## ordered Hf$_{0.5}$Zr$_{0.5}$O$_{2}$ (Pc, no. 7), Sr dopant on a Hf site, net magnetization 1 μB (q = -1), 0 μB (q = -2)
r2SCAN meta-GGA results
remark: one charge is never the lowest (negative U); such values missed their lab check
effective mode energy in charge state -1, one-dimensional -1/-2 configuration coordinate: 27 meV
Franck–Condon energy E$_{FC}$ in final charge state -2, from the ground-state geometry of initial charge state -1: 1.39 eV
Huang–Rhys factor in charge state -2, starting from the geometry of charge state -1: 38
effective mode energy in charge state -2, one-dimensional -1/-2 configuration coordinate: 32 meV
PL FWHM (0 K, electron capture, initial charge -1): 0.61 eV

## reaction Ru(CO)4* → Ru(CO)3* + CO* on Ru/Si-terminated CsCl-type RuSi(110) precovered with 4.1 I per nm², 0.97 nm² of surface per periodic cell
r2SCAN+rVV10//rev-vdW-DF2 results
remark: the same calculation in rev-vdW-DF2 missed its lab check on clean surfaces' barriers; the saddle has no imaginary mode on a rigid slab; the saddle is mainly another motion than the bond's breaking; the clean surface's value is doubtful
coverage-induced shift of the transition-state energy from its clean-surface value, both relative to the gas phase: 1.09 eV

## an O vacancy near the interface of amorphous ZrO2 on amorphous SiO2, 3.0 Å into the amorphous ZrO2 from interface 2, at a site bonded to 4 Zr
HSE06 hybrid DFT results
remark: one site in one model; the glass itself may hold the carrier; a lower structure may be missing; this method missed its lab check
+2/0 trap level above the valence band edge of amorphous ZrO$_{2}$: 4.82 eV
(+2/0) charge transition level below the CBM of amorphous ZrO$_{2}$: 0.24 eV
+2/0 trap level above the valence band edge of amorphous SiO$_{2}$: 5.33 eV
(+2/0) charge transition level below the CBM of amorphous SiO$_{2}$: 2.14 eV

## wurtzite GaN (P63mc), interstitial Na, charge +1, no free-carrier scattering, averaged over directions
r2SCAN + T-matrix and Boltzmann transport results
remark: this method missed its lab check on dopants that give free carriers; the defect's scattering is probably a little low
phonon thermal conductivity at 300 K and a defect density of 1 × 10¹⁷ cm⁻³: 240 W m-1 K-1
κ$_{L}$ at 300 K with 1 × 10¹⁸ defects/cm³: 237 W m-1 K-1
lattice thermal conductivity κ$_{l}$ (300 K, 1e19 defects/cm³): 214 W m-1 K-1
lattice thermal conductivity at 300 K for a defect concentration of 1 × 10²⁰ cm⁻³: 144 W m-1 K-1
lattice thermal conductivity at 300 K for a defect concentration of 1 × 10²¹ cm⁻³: 70.4 W m-1 K-1

## a Si vacancy with added 4 H near the interface of pseudomorphic Si0.75Ge0.25 on Si(001), 3.4 Å into the Si0.75Ge0.25 from interface 1
HSE06 hybrid DFT results
remark: one site in one model; not checked against measurements
reaction energy ΔE of passivation by atom exchange with H$_{2}$ molecules, for a Fermi level in the middle of the Si$_{0.75}$Ge$_{0.25}$ band gap (ΔE < 0 if exothermic): -2.65 eV

## interstitial H in amorphous In-Ga-Mg oxide (In:Ga:Mg = 1:1:1)
r2SCAN meta-GGA results
remark: a learned potential made the glass; not checked against measurements; the RPA puts such levels lower in energy
σ[ε(+1/-1)] over sites (q = -1: hydride only): 0.16 eV

## amorphous In-Zn-O with In:Zn = 1:3, Zn atom (bonded to 4 O; 2.08 Å from the defect) at an O vacancy with one H 3.5 Å away (charge -1; as H on metal; the missing O was bonded to 1 In and 3 Zn; the metals nearest to the vacant site are Zn at 1.5 Å, Zn at 2.0 Å, Zn at 2.1 Å, In at 2.1 Å and In at 3.5 Å)
r2SCAN meta-GGA results
remark: not checked against measurements; a learned potential made the glass; it may ionize in a larger cell; metals trap two of the electrons, and in HSE06 such forms are almost never as stable as charge +1; without the cell's charged background, about 0.2 eV higher per unit of positive charge; with the core hole its sign may differ
Zn 1s binding energy shift without final-state effects, relative to the Zn average in the defect-free film: 0.40 eV
ΔE$_{B}$(Zn 1s, initial state) with respect to the same site in the defect-free cell: 0.25 eV

## gaseous RuCp(allyl)(CO), name: (allyl)(carbonyl)(cyclopentadienyl)ruthenium
binary-encounter-Bethe (BEB) theory on G0W0 levels//ωB97X-D3(BJ) results
remark: not checked against measurements
Maxwellian-averaged ionization rate coefficient at an electron temperature of 2 eV: 1.5e-15 m³/s
Maxwellian-averaged ionization rate coefficient at an electron temperature of 3 eV: 9.3e-15 m³/s
Maxwellian-averaged ionization rate coefficient at an electron temperature of 5 eV: 4.9e-14 m³/s
Maxwellian-averaged ionization rate coefficient at an electron temperature of 10 eV: 2.3e-13 m³/s

## amorphous Si3N4 with 4.3 NH2 and 4.3 NH per nm², etch step (*N)2(*NH)Si(OH) + H2O(g) + H2O(g) → (*N)(*NH)Si(OH)2 + *NH + H2O(g) (H2O breaking the Si-N back bond (to *N), with a second H2O as the proton's relay), at the Si that starts bonded to O at 1.64, N at 1.71, N at 1.79 and N at 1.86 Å, whose 1.86 Å bond breaks, 1.16 nm² cell
r2SCAN+rVV10 results
remark: its edge-sharing tetrahedra may be unusually reactive; one patch of a glass that a learned potential made; one site of one small amorphous model; the surface is metastable, as it has a lower form
vacuum-referenced energy of the slab's highest occupied state after reaction and desorption of any volatile product: -4.63 eV
slab LUMO energy vs. vacuum after reaction, with any gas-phase product removed: -0.79 eV
Δμ$_{⊥}$ per cell (outward positive, post-step minus pre-step surface, any gas product gone): 0.06 e Å

## bixbyite indium sesquioxide (Ia$\bar{3}$, no. 206), Se dopant on an O site, net magnetization 0 μB (q = +4), 1 μB (q = +3)
r2SCAN meta-GGA results
remark: it has rearranged away from the named sites; one charge is never the lowest (negative U)
ΔQ in the one-dimensional configuration coordinate diagram (+4/+3): 4.94 amu^½ Å
max. atomic displacement, +4/+3: 0.38 Å

## baddeleyite (zirconium oxide), Ti dopant on a Zr site next to a Mg dopant on a Zr site, charge -1, spin 1/2, about C1 symmetry, nucleus: Zr with 7 O at 2.03 to 2.26 Å, 2.21 Å from the atom with the most spin
PBEsol on HSE06 geometries results
remark: this charge is never the stable one
⁹¹Zr quadrupole coupling constant C$_{Q}$: 15.4 MHz
net spin within the atom's Voronoi cell: -0.012 electrons

## cubic yttrium(III) oxide, Sb dopant on an Y site, charge +1, spin 1/2, on the Y site with 6 O at a mean 2.28 Å, about C3 symmetry, nucleus: Y with 6 O at 2.24 to 2.36 Å, 3.52 Å from the atom with the most spin, mean of 3 alike
r2SCAN on HSE06 geometries results
remark: this charge is never the stable one; the isotropic part lacks core polarization
⁸⁹Y Fermi contact coupling a$_{iso}$: -1.29 MHz
Y-89 axial HFCC b (A∥ = a$_{iso}$ + 2b): 0.09 MHz

## non-crystalline TiSi$_{2}$O$_{6}$, reaction Si-O + H2O → Si-OH + H-O of one molecule with one Si-O bond, one site chosen for a low-lying TS, bond length 1.66 Å, attacked Si neighbors: 4 O, leaving O neighbors: 1 Si + 1 Ti, Si–O–Ti angle: 142°
r2SCAN on r2SCAN+rVV10 geometries results
remark: not checked against measurements; a learned potential made the glass; other bonds change too; the search is unsure in glasses with a metal; counted from a lower form of the glass
relative energy ΔE of the reactant complex (free gas + empty glass = 0): -0.25 eV

## amorphous indium gallium zinc oxide with an atomic ratio of In:Ga:Zn = 10:1:1, O atom (bonded to 4 In; 2.96 Å from the defect) at interstitial H (charge +1; as a hydroxyl; nearest metals Zn at 2.5 Å, In at 2.8 Å, In at 2.9 Å, In at 3.0 Å and In at 3.0 Å)
r2SCAN meta-GGA results
remark: such values missed their lab check; a learned potential made the glass; the structure isn't a minimum in HSE06; includes a lasting rearrangement of the glass
¹⁷O QCC (C_Q): -2.56 MHz
η$_{Q}$: 0.65

## reaction MoI$_{4}$* → MoI$_{3}$* + I* on Si-terminated Mo$_{3}$Si(110) precovered with 3.7 N(CH$_{3}$)$_{2}$ per nm², 1.35 nm² of surface per periodic cell
r2SCAN+rVV10//rev-vdW-DF2 results
remark: the same calculation in rev-vdW-DF2 missed its lab check on clean surfaces' barriers; the barrier may be too high, as the path starts above the reactants' lowest state; the layer rearranges into a higher form than its reference, and a lower one may exist; the search may have missed a lower arrangement of the layer
coverage-induced shift of the transition-state energy from its clean-surface value, both relative to the gas phase: 2.96 eV

## α-Al2O3 (R-3c), Hf on Al's site next to a vacancy of O, charge 0, spin 1/2, about C1 symmetry, nucleus: O with 4 Al at 1.85 to 2.02 Å, 3.27 Å from the atom with the most spin
r2SCAN on HSE06 geometries results
electric quadrupole interaction constant eQV_zz/h of O-17: 2.16 MHz
net spin within the atom's Voronoi cell: 0.044 electrons

## aqueous equilibrium [Y(NH$_{2}$OH)(H$_{2}$O)$_{7}$]³⁺ ⇌ [Y(NH$_{2}$O)(H$_{2}$O)$_{6}$]²⁺ + H$_{2}$O + H⁺, ligand, in any protonation state: hydroxylamine
r2SCAN-D4/SMD//B3LYP-D4 with no outer waters and a literature proton hydration energy results
remark: the same calculation in ωB97M-V/SMD missed its lab check; the method's mean absolute error on like measurements is 4.0 log units
negative base-10 logarithm of the acid dissociation constant at 25 °C: 5.6

## HCOOH on the wurtzite ZnO (10$\bar{1}$0) surface, bare, molecularly adsorbed at 0.75 per nm²
HSE06-D3//r2SCAN+rVV10 results
remark: at best metastable, as a reacted form is lower in r2SCAN+rVV10
adsorption energy (negative if bound): -1.04 eV

## niobium(IV) carbide (Fm$\bar{3}$m, no. 225), under [110] uniaxial tensile stress
r2SCAN meta-GGA results
remark: past the first instability in r2SCAN
strain energy at 25% tensile strain: 597.2 meV per atom
strain energy at 27.5% tensile strain: 680.8 meV per atom
strain energy at 30% tensile strain: 766.9 meV per atom
strain energy at 32.5% tensile strain: 854.9 meV per atom
strain energy at 35% tensile strain: 944.3 meV per atom
strain energy at 37.5% tensile strain: 1034.6 meV per atom

## AlMo$_{3}$ (Pm$\bar{3}$n, no. 223), He interstitial, most stable position, He coordination: 3 Mo + 2 Al
r2SCAN meta-GGA results
shortest helium-molybdenum distance: 1.90 Å
shortest helium-aluminum distance: 2.27 Å
d(He–nearest ideal Mo site): 1.75 Å

## zinc-blende ZnS, Al dopant on a Zn site, charge +1, atom: Zn with 4 S at 2.32 to 2.40 Å, 3.8 Å from the defect
r2SCAN meta-GGA results
net Bader charge on Zn in the ground state: 0.94 e
defect-induced change in the Bader charge on zinc: 0.00 e

## aqueous conversion of [Sn(HPO4)(OH)(H2O)]⁻ (trigonal pyramidal, singlet, ligand bound by 1 phosphoryl O, protonated at phosphoryl O) to [Sn(H2PO4)(OH)2(H2O)]⁻ (seesaw, singlet, ligand bound by 1 phosphoryl O, protonated at phosphoryl O ×2), balanced by liquid water; ligand, in any protonation state: phosphate
ωB97M-V/SMD//B3LYP-D4 with 12 explicit outer waters and a learned potential's vibrations results
remark: not checked against measurements; unsure by about 10 kJ/mol
ΔG° at 25 °C: 25.0 kJ mol⁻¹

## SiO$_{2}$-covered GaN(1$\bar{1}$00), Si atom (bonded to 3 O at 1.62 to 1.66 Å and 1 Si at 2.44 Å; 1.4 Å from the defect's centre; 5.7 Å into the amorphous SiO2 from the interface) at an O vacancy (charge 0; 5.5 Å into the amorphous SiO2 from the interface) in a stack
r2SCAN ΔSCF on HSE06 geometries results
remark: atoms' shifts narrowly missed their lab check; one small model of the interface; the frozen core made Si's shifts 12% too large in test molecules
defect-induced shift in the Si 2p binding energy of the same atom: -0.57 eV

## amorphous In-Ga-Zn oxide (In:Ga:Zn = 1:2:1), Ga atom (with a share of the trapped electrons; neighbours O at 1.86, 1.88 and 1.91 Å; nearest metal In at 2.76 Å; 1.31 Å from the defect) at an O vacancy with one H 3.9 Å away (charge -1; as H on metal; the missing O was bonded to 2 Ga and 1 Zn; the metals nearest to the vacant site are Ga at 1.3 Å, Ga at 2.1 Å, In at 2.1 Å, Ga at 3.3 Å and Ga at 3.4 Å)
LAK ΔSCF on r2SCAN geometries results
remark: not checked against measurements; a learned potential made the glass; metals trap two of the electrons, and in HSE06 such forms are almost never as stable as charge +1; without the cell's charged background, about 0.2 eV higher per unit of positive charge
Ga 2p chemical shift in binding energy, referenced to the average of all Ga sites in the defect-free film: -0.58 eV